At the r2SCAN+rVV10 level, an unsupported (101) nanosheet comprising 5 cationic layers of t-HfO₂ (P42/nmc) (2 O removed from each face of the 45 Å² slab cell with 2 F added for each one, indexed using cell edges of 3.6, 3.6 and 5.2 Å) (remark: not checked against measurements; it may have no barrier to the lower form; only metastable) shows a mean bond length in cation layer 1 (counted from the surface, mean of both faces) of 2.069 Å, a mean bond length in cation layer 2 (counted from the surface, mean of both faces) of 2.122 Å and a mean bond length in cation layer 3 (counted from the surface, mean of both faces) of 2.129 Å.

At the HSE06-D3(BJ)//r2SCAN+rVV10 level, the etch step (*Si)SiF3 + H(g) → *Si• + SiHF3(g) (H• breaking the last Si-Si back bond) on Si(111) with every top Si atom bearing a single H (surface area of 1.15 nm² per cell) (remark: this method missed its lab check on barriers; no saddle was found; semilocal DFT tends to lower or remove radicals' barriers) shows an overall barrier (largest rise from any state to a later one, desorption included) of 0.28 eV.

According to r2SCAN+rVV10, single Pb atom on suspended single-layer 1H-MoSe₂ with one V_Se in the top face (deposited from above, final relaxed position) has a Bader charge of Pb of 0.46 e, a Hirshfeld moment of Pb of 0.20 μB, a net spin moment of 2 μB and a shortest Pb-Mo distance of 3.06 Å.

At the HSE06-D3//r2SCAN+rVV10 level, phenol adsorbed on hydroxylated α-Al2O3(0001), with 15.3 bridging OH per nm² (molecularly adsorbed at 0.73 per nm²) (remark: not checked against measurements) shows an adsorption energy (negative if bound) of -0.99 eV.

At the r2SCAN+rVV10 level, Al-substituted wurtzite Ga₀.₇₅Sc₀.₂₅N (50% cation-site substitution) (stress-free, Al₂₄Sc₁₂Ga₁₂N₄₈ SQS supercell, one configuration, monodomain) shows a clamped-ion piezoelectric constant e33 of -0.64 C/m², an internal-strain part of the piezoelectric constant e33 of 2.64 C/m² and a clamped-ion elastic constant C33 of 388 GPa.

According to optB88-vdW//rev-vdW-DF2, the reaction Sc(cyclo[CCHCHCHCH])* → Sc* + cyclo[CCHCHCHCH]* on Al/Sc-terminated Al3Sc(111) precovered with 10.3 N per nm² (1.16 nm² cell) (remark: the same calculation in rev-vdW-DF2 missed its lab check on clean surfaces' barriers; the surface itself rearranges; the layer rearranges into a higher form than its reference, and a lower one may exist; the barrier may be far too high, as the path may not begin at the reactant's lowest pose; the saddle has no imaginary mode on a rigid slab; may include a further rebuilding of the surface) has an activation barrier from the adsorbed reactant of 1.20 eV.

At the a mean-field microkinetic model on r2SCAN+rVV10//rev-vdW-DF2 (worse than guessing on published processes) level, thermal ALD of Ru on Ru(0001) from RuCl4, then N2H4 (doses: 10 Pa for 2 s then 100 Pa for 10 s, with 5 s purges) (remark: this model missed its lab check; depends on steps whose barriers are unknown; the precursor may be bound too weakly, as this method favours another spin; no growth of Ru; that may be false, as this functional puts deposition too far uphill) shows a net Ru growth per cycle (100 °C) of 0.00 atoms/nm² and a net Ru growth per cycle (200 °C) of 0.00 atoms/nm².

According to ωB97M-V//ωB97X-D3(BJ), the gas-phase dissociative ionization e⁻ + Ge(OH)(acac) → Ge(OH)⁺ + acac + 2 e⁻ (acac: acetylacetonato) (remark: not checked against measurements) has a thermochemical threshold energy at 0 K of 10.83 eV.

According to CCSD(T)//ωB97X-D3(BJ), the gas-phase electron-impact dissociative ionization e + RuClBr₃ → RuBr₃⁺ + Cl + 2e (remark: not checked against measurements; some of this molecule's thresholds have a large triples correction; a ground state's spin is unsure) has a thermochemical threshold energy at 0 K of 11.60 eV.

According to DD-PBE0 on HSE06 geometries, a silicon–carbon divacancy in 3C-silicon carbide [F-43m, no. 216] (3C polytype, charge +1, spin 3/2, about C3v symmetry, nucleus: Si with 3 C at 1.86 to 1.87 Å, 3.78 Å from the atom with the most spin, mean of 3 alike) (remark: a state with opposed spins is lower; not HSE06's ground state; the isotropic part lacks core polarization) has an isotropic ²⁹Si hyperfine coupling a of -1.43 MHz and an axial ²⁹Si hyperfine coupling b (A∥ = a + 2b) of -0.37 MHz.

At the r2SCAN level, O vacancy with added N near the amorphous HfO₂/amorphous In₂O₃ interface (1.3 Å from interface 1 on the amorphous In₂O₃ side) (remark: one site in one model; a nearby site is lower; a lower state of another sort isn't counted; a lower structure may be missing; includes a wider rearrangement of the stack; not checked against measurements) shows a binding energy (positive if bound) relative to a free N atom (charge +2 before and after) of 2.09 eV.

According to optB88-vdW//rev-vdW-DF2, an adlayer of hfac on Cu(111) (1.41 nm² cell, hfac: hexafluoroacetylacetonate) (remark: not checked against measurements; a forced packing, past saturation) has a mean formation energy per adsorbate (4.3 per nm², against H2O(g), CH4(g), HF(g) and H2(g)) of 9.59 eV.

At the optB88-vdW//r2SCAN+rVV10 level, the reaction Ru(cymene)(chd) → Ru(cymene)* + chd (Ru(cymene)(chd) = (1,3-cyclohexadiene)(p-cymene)ruthenium) on AlN(0001), with NH2 on three in four of the top Al atoms and NH3 on the rest (1.00 nm² cell) (remark: r2SCAN+rVV10 missed its lab check on barriers; a lower path may exist; crowded by its periodic images; from a constrained structure, not a true saddle; the polar slab has an unscreened field) shows an activation barrier (from the adsorbed state) of 2.78 eV.

According to B3LYP-D4/C-PCM with no outer waters, aqueous-phase [In(C₂H₄NO₂)(H₂O)₄]2+ (octahedral, singlet, ligand bound by 1 O on N and 1 carbonyl O, protonated at amide N; ligand, in any protonation state: acetohydroxamate) has a O-H bond length of the most positive H of 0.974 Å, a zero-point energy of 438.0 kJ/mol and a coordination number of In of 6.

According to LDA, ferroelectric orthorhombic (Pca2_1) Hf₀.₅Zr₀.₅O₂ with 1.56% uncompensated oxygen vacancies (per O site) ((111)-oriented film at 0% biaxial strain, single Hf₁₆Zr₁₆O₆₃ special quasirandom structure) (remark: not checked against measurements) has a lattice constant a of 5.196 Å, a lattice constant b of 5.000 Å and a lattice constant c of 5.004 Å.

At the harmonic transition-state theory on optB88-vdW//rev-vdW-DF2 level, the reaction Al(CH3CH(CH2)CH3)3Cl* + TiCpCl2* → Al(CH3CH(CH2)CH3)2Cl* + Ti(CH3CH(CH2)CH3)CpCl2* on Al-terminated Al3Ti(110) (remark: the same calculation in rev-vdW-DF2 missed its lab check on barriers; further bonds break past the saddle) shows a log10 of the forward rate constant in s⁻¹ (200 °C, per site at unit coverages) of -6.9, a log10 of the forward rate constant in s⁻¹ (300 °C, per site at unit coverages) of -3.6, a log10 of the forward rate constant in s⁻¹ (400 °C, per site at unit coverages) of -1.4 and a log10 of the backward rate constant in s⁻¹ (300 °C, per site at unit coverages) of 1.9.